{"compound": "FrTl2F7", "space_group": "Cmmm", "method": "r2SCAN", "density of states effective mass for electrons [m_0]": 0.40, "effective density of states at the conduction band edge at 300 K [cm^-3]": 6.4e+18, "energy offset of the second conduction band from the first [eV]": 2.46, "effective hole mass [m_0]": 5.6, "valence band DOS mass [m_0]": 12, "hole effective density of states (Nv) at 300 K [cm^-3]": 1e+21}
{"compound": "Ta6Cr5Mn", "space_group": "Immm", "method": "r2SCAN", "first-neighbor distance r(Ta–Mn) [Å]": 2.66, "first-neighbor distance r(Ta–Cr) [Å]": 2.67}